Computed values

Within r²SCAN, HfTi3Bi2P2 [P3m1] is found to have a lattice constant a of 3.717 Å, a lattice constant c of 12.98 Å, a density of 8.573 g/cm³, a mean distance to the nearest neighbour of 2.582 Å and a shortest distance between two atoms of 2.456 Å.
Ta at the Bi position in skippenite (Bi2Se2Te) (1 in 14) was studied in r²SCAN+rVV10, where its lattice constant a equals 4.252 Å, its lattice constant c equals 29.29 Å, its mean distance from the doped site to its 6 nearest neighbours equals 2.735 Å and its change in volume per atom equals -0.995 %.
In7As5Sb2 [Cm, No. 8] was studied in r²SCAN, where its lattice constant a equals 7.640 Å, its lattice constant b equals 4.407 Å and its lattice constant c equals 25.40 Å.
Within HSE06+D3, Pt2ZrSe5Te [Cm, No. 8] is found to have a lattice constant a of 6.339 Å, a lattice constant b of 11.04 Å, a lattice constant c of 6.554 Å, a density of 7.630 g/cm³, a mean distance to the nearest neighbour of 2.529 Å and a β of the conventional cell of 107.6 °.
Within r²SCAN+D3(BJ), Bi at the Te position in InSiTe3 [P-31m, No. 162] (1 in 18) is found to have a lattice constant a of 7.095 Å, a lattice constant c of 7.165 Å, a mean distance from the doped site to its nearest neighbour of 2.653 Å and a change in volume per atom of -0.634 %.
Mo at the Mg position in akimotoite (magnesium metasilicate) (1 in 8) was studied in r²SCAN, where its lattice constant a equals 4.739 Å, its lattice constant c equals 13.78 Å, its mean distance from the doped site to its 6 nearest neighbours equals 2.153 Å and its change in volume per atom equals 2.006 %.
Within GGA-PBEsol, Ru at the Fe position in D019 GaFe3 [P6_3/mmc, No. 194] (1 in 18) is found to have a lattice constant a of 5.110 Å, a lattice constant c of 4.129 Å, a mean distance from the doped site to its 12 nearest neighbours of 2.569 Å and a change in volume per atom of 1.319 %.
Within r²SCAN, Ta5W3 [P4/mmm] is found to have a lattice constant a of 3.243 Å, a lattice constant c of 13.02 Å, a density of 17.67 g/cm³, a mean distance to the nearest neighbour of 2.780 Å and a shortest distance between two atoms of 2.770 Å.